First-principles data

SrMgO2 (P3121) by PBEsol -> K_0 92 GPa
BSe (R3m) by r2SCAN+D3(BJ) -> computed min. direct gap 3.270 eV
Ga2Al2S2TeSe3 (P1) by LDA (remark: doubtful: it includes the strain energy of another functional's geometry) -> formation energy per atom -0.69 eV atom⁻¹
zinc molybdate (C2/m), Cl dopant on an O site (Cl_O) (site 3 of 5), substituted fraction x = 1/16 by BEEF-vdW (remark: doubtful: it includes the strain energy of another functional's geometry) -> substitutional energy 2.41 eV
HfSn2GeO8 (Cmmm), neutral vacant Sn site (Va_Sn), 24-atom simulation cell by r2SCAN -> largest local spin magnetic moment μ_spin 0.727 Bohr magnetons
Y4RuNi3 (P4/mmm), neutral vacant Y site (Va_Y) (next to 4 Ni and 4 Ru), 32-atom simulation cell by PBEsol -> near-Fermi-level density of states (DOS, window half-width ≈ 0.4 eV) 0.654 states/eV per atom
YTiNbIr2 (I-4m2) by rev-vdW-DF2 -> near-Fermi-level density of states (DOS, window half-width ≈ 0.2 eV) 0.672 states/eV per atom
V3WAl2C2 (P3m1), neutral W antisite on the Al site (W_Al) (next to 6 Al and 6 V), 32-atom simulation cell by HSE06 -> near-Fermi-level density of states (DOS, window half-width ≈ 0.4 eV) 0.428 states/eV per atom
Ga7P2As2Sb3 (Cm), neutral Sb antisite on the P site (Sb_P) (site 2 of 2), 28-atom cell, chemical potentials of the pure elements by LDA (remark: doubtful: it includes the strain energy of another functional's geometry) -> defect formation energy 0.39 eV
Ti4NiAl7 (Immm) by MACE-MPA-0 (machine-learned potential) -> formation energy per atom -0.45 eV atom⁻¹
TaW8 (I4/mmm), neutral Ta antisite on the W site (Ta_W) (next to 8 W), supercell of 27 atoms, under tantalum-rich conditions by optPBE-vdW (remark: doubtful: it includes the strain energy of another functional's geometry) -> defect formation energy -0.33 eV
HfSc2Pt2Ag3 (Amm2) by HSE06 -> formation energy per atom -0.73 eV atom⁻¹
Sc4GeO8 (C2/m), (100) surface, 10.1 Å thick film by r2SCAN -> ionization energy 8.58 eV
Ni5InTe (P4/mmm) by MGGAC -> near-Fermi-level density of states (DOS, window half-width ≈ 0.4 eV) 0.580 states/eV per atom
AgCuF3 (Pnma), (100) surface, 11.1 Å thick film by HSE06 -> largest local spin magnetic moment μ_spin 0.851 Bohr magnetons
ZnPVO5 (C2/c) by PBEsol -> near-Fermi-level density of states (DOS, window half-width ≈ 0.4 eV) 0.275 states/eV per atom, spin polarization P close to the Fermi level 99.98 %, largest local spin magnetic moment μ_spin 1.557 Bohr magnetons